Simulation summary

DFT-r2SCAN predicts that a (100)-oriented surface of perovskite SrHfS₃ (Pnma) (3.5 Å thick) has a surface energy σ of 1.0 J/m2.